First-principles data

Crystal & Space group & Case & Functional & Remark & Result \\
\hline
bare (110) face of GaAs & - & C atom (bonded to H, N and C; one of 2 alike) of intact adsorbed pyridine, coverage 0.74 per nm² & r2SCAN ΔSCF on r2SCAN+rVV10 geometries & not checked against measurements; less sure, as electrons probably drifted into a level that the hole pulls down & core-level C 1s binding-energy shift (relative to C bonded to H, N and C in gaseous pyridine) -0.38 eV; final-state (screening) part of the C 1s shift (relative to C bonded to H, N and C in gaseous pyridine) -2.14 eV \\
bare (100) face of TiN & - & reaction MeSH → SMe* + H* (by S-H scission, with the H going to the surface's N; MeSH = methanethiol), 1.16 nm² cell & r2SCAN+rVV10 & not checked against measurements & ΔE, separated reactants → adsorbed products -0.79 eV \\
an antiparallel bilayer of Bi2Se3 on InSe sliding from AbbA BaCbA to AbbA CbAcB stacking & - & sites lettered from the bottom, anions in capitals, strained to a common lattice & optB86b-vdW & not checked against measurements; sensitive to the choice of valence shells & interlayer binding energy (in AbbA CbAcB stacking) 20.61 meV/Å²; sliding barrier (out of AbbA CbAcB stacking) 31.28 meV per unit cell; sliding barrier per area (out of AbbA CbAcB stacking) 2.167 meV/Å²; sliding barrier (out of AbbA BaCbA stacking) 14.16 meV per unit cell; peak interlayer shear stress (out of AbbA CbAcB stacking) 445 MPa \\
one Kr atom on free-standing monolayer h-BN with a six-atom hole (one ring) whose 6 rim atoms each carry one H & - & at the transition state for passing through & r2SCAN+rVV10 & - & wavenumber of the guest's highest vibration in the harmonic approximation (sheet immobilised) 148 cm^-1; 2nd highest harmonic vibrational frequency of the guest (sheet fixed) 144 cm^-1 \\
tetragonal YRe₄Si₂ & P4₂/mnm & r2SCAN structure & LAK + Boltzmann transport with a constant relaxation time & the same calculation in r2SCAN missed its lab check on Hall coefficients for a constant mean free path; so anisotropic that a polycrystal's value can lie far from the mean & ordinary low-field Hall coefficient RH for B ∥ a at 295 K (negative for electrons) 1.98 ×10⁻¹⁰ m³/C; ordinary weak-field Hall coefficient at 295 K with the field along the c axis (negative for electron-like carriers) -0.221 ×10⁻¹⁰ m³/C; direction-averaged initial slope dρ_H/dB of the ordinary Hall resistivity at 295 K (negative if electron-like) 1.24 ×10⁻¹⁰ m³/C \\
near-interfacial C_i defect in the SiO₂-on-4H-SiC(112̄0) structure & - & 4.7 Å into the amorphous SiO2 from interface 1, bonded to 2 O + 1 Si at charge +2, bonded to 1 O + 2 Si at charge -2 & TASK & one site in one model; a metastable level in HSE06; includes a wider rearrangement of the stack; the defect moves or rebonds away from this site; not converged with the cell's size; the same calculation in HSE06 missed its lab check & (+2/+1) charge transition level above the VBM of 4H-SiC 1.75 eV; (+1/0) charge transition level above the VBM of 4H-SiC 0.31 eV \\
CoSi₂ & - & close-packed A-step edge (square microfacet) on the (111) face, fluorite structure, unreconstructed, terrace ending in a whole Si-Co-Si layer, one layer high, from the vicinal (113) surface with terraces 5.4 Å wide, lowest-energy edge termination in PBEsol at midway chemical potentials, whose least coordinated atom is Si with 5 neighbours, with 1 more Si atom per period than the crystal and its terraces would have & RPBE on rescaled PBEsol geometries & such dipoles came out smaller than the few measured ones & step-edge dipole p_step per unit cell along the step (positive if the work function drops) 0.227 D \\
cubic TaC & Fm3̄m & solute Ge atoms, rich limits set by the pure elements or spontaneous vacancies, ignoring other compounds & PBEsol on r2SCAN geometries & not checked against measurements & equilibrium interstitial diffusion activation energy Q in the Ta-rich limit, measured from its lowest-energy site 8.90 eV; equilibrium interstitial diffusion activation energy Q in the C-rich limit, measured from its lowest-energy site 9.33 eV \\
intergranular diffusion of Pd along the Σ5 (310)[001] symmetrical tilt boundary in fcc Au & - & - & DFT-r2SCAN & this method missed its lab check; may depend on the cell's width & Em(Pd_i) along [001], interstitial or interstitialcy 0.48 eV; Em(Pd_i) along [13̄0], interstitial or interstitialcy 0.48 eV \\
one Ta atom on a free-standing 1H-MoS₂ sheet with an O impurity on one S site of the upper surface & - & - & rev-vdW-DF2 on r2SCAN+rVV10 geometries & the same calculation in r2SCAN+rVV10 missed its lab check; a lower state that displaces an atom of the sheet isn't counted & depth of the deepest binding site below the free-atom energy (positive if bound) 4.86 eV; energy relative to an adatom on the pristine sheet at its deepest site -1.69 eV \\
gas-phase dissociation HfCpCl2⁺ → HfCl2⁺ + Cp & - & - & ωB97M-V//ωB97X-D3(BJ) & not checked against measurements & E_diss at 0 K 5.48 eV \\
the gas-phase reaction CH3NCHC(CH2)OH → CH2CCHNCH2 + H2O & - & - & r2SCAN+rVV10//PBE0-D3(BJ) & not checked against measurements & heat of reaction, ΔH, at 298 K 162.4 kJ mol⁻¹ \\
Ru(0001) with 1.0 F/nm² on the terrace & - & etch step *RuO + *F → RuOF(g) (the Ru is an adatom, and takes F from the terrace), 1.01 nm² cell & r2SCAN+rVV10 & not checked against measurements; the open-shell product is less sure & ΔE to the separated products 4.79 eV \\
cadmoselite (CdSe) & - & chlorine interstitial, with the pure elements as reservoirs & rev-vdW-DF2 with HSE06 band edges & a lower state may be missing; the guest may have taken a host atom's site; not checked against measurements & energy of defect formation with the Fermi level at the gap centre 0.32 eV; favoured charge state with the Fermi energy at the middle of the band gap 1 e \\
amorphous phase of In-Ga-Zn-O with 3:1:1 cation stoichiometry & - & In atom (neighbours O at 2.04, 2.12, 2.23, 2.25 and 2.46 Å; H at 1.96 Å; nearest metal Ga at 3.00 Å; 1.96 Å from the defect) at interstitial H (charge -1; as H on metal; nearest metals In at 2.0 Å, In at 2.0 Å, In at 2.8 Å, In at 2.9 Å and In at 3.0 Å) & DFT-r2SCAN & not checked against measurements; a learned potential made the glass; usually not the lowest form at this charge; includes a lasting rearrangement of the glass; without the cell's charged background, about 0.2 eV higher per unit of positive charge; with the core hole its sign may differ & ΔEB(In 1s, initial state) with respect to the pristine-film In average -0.09 eV; initial-state In 1s core-level binding energy shift relative to the same atom in the defect-free structure -0.04 eV \\
a 3-atom Rh cluster on bare rutile TiO2(110) & - & lowest form found, unreacted with the surface & r2SCAN+rVV10 & this method missed its lab check; depends on the slab's thickness & binding energy per atom relative to isolated adatoms (positive = bound) 0.82 eV; energy cost of splitting off one atom as an isolated adatom 1.20 eV; excess energy per atom relative to the bulk metal 2.32 eV; per-atom atomization energy of the supported cluster, to free atoms and the bare surface 3.47 eV \\
gas-phase reaction SiF3(OEt) → SiF3(OH) + C2H4 & - & - & ωB97M-V//PBE0-D3(BJ) & not checked against measurements & one-step enthalpic barrier at 298 K 242.7 kJ mol⁻¹; single-step Gibbs free energy barrier at 298 K and 1 bar 241 kJ mol⁻¹; single-step Gibbs free energy barrier at 500 K and 1 bar 239 kJ mol⁻¹; single-step Gibbs free energy barrier at 700 K and 1 bar 238 kJ mol⁻¹ \\
Si(100)-(2×1):Cl with Cl–Si–Si–Cl dimers & - & O atom (in C3H6O2; bonded to H and C) of reacted EtCOOH (inserted into a surface Si-Si bond), coverage 0.85 per nm² & PBEsol ΔSCF on r2SCAN+rVV10 geometries & not checked against measurements; other products may be lower & core-level O 1s binding-energy shift (relative to O bonded to H and C in gaseous EtCOOH) -1.76 eV \\
the gas-phase dissociation BH(OtBu)⁺ → BH⁺ + OtBu & - & - & ωB97M-V//ωB97X-D3(BJ) & not checked against measurements & E_diss at 0 K 9.20 eV \\
α-cristobalite SiO2(101) with 4.9 single silanols per nm² & - & reaction O-H* + SiH3(NSi2H6) → O-SiH2(NSi2H6)* + H2 (first ligand exchange), 1.63 nm² cell & r2SCAN+rVV10 & - & ΔE_ZPE for the forward barrier from the adsorbed state -0.06 eV; ZPE(TS) − ZPE(separated reactants) -0.04 eV; ZPE correction to the pre-reaction adsorption energy 0.02 eV; ZPE contribution to ΔE_rxn (separated products relative to separated reactants) -0.16 eV \\
4H-SiC & - & magnesium-for-silicon substitution, 4H polytype, quasi-cubic (k) Si site, charge -2, no free-carrier scattering, 1e20 defects/cm³, averaged over directions & HSE06 (partly with r2SCAN force constants) + T-matrix and Boltzmann transport & the same calculation in r2SCAN missed its lab check on dopants that give free carriers; the defect's scattering is probably a little low & thermal conductivity (lattice part, 200 K) 601 W/(m K); thermal conductivity (lattice part, 400 K) 218 W/(m K); thermal conductivity (lattice part, 600 K) 137 W/(m K) \\
gaseous SnH2(OH) & - & name: dihydrido(hydroxo)tin & ωB97M-V without VV10//ωB97X-D3(BJ) & not checked against measurements & isotropic static electronic polarizability 7.31 Å³ \\
free-standing (0001) film of 6 cation layers cut from layered hexagonal (P63/mmc) ZnO & - & indexed on a 3.4 × 3.4 × 4.4 Å cell, bare & one-shot HSE06 on r2SCAN+rVV10 orbitals and geometries & not checked against measurements & surface energy (mean of both faces) 0.4 J m⁻²; ΔE vs. bulk WZ (P63mc) 209.5 meV per cation; energy of the crystal that it was cut from relative to the bulk wurtzite (P63mc) phase 130.2 meV per cation \\
gaseous SiH3(tBu) & - & name: (tert-butyl)silane & CCSD(T)//ωB97X-D3(BJ) & not checked against measurements & vertical IP 10.08 eV; IE_ad 9.10 eV \\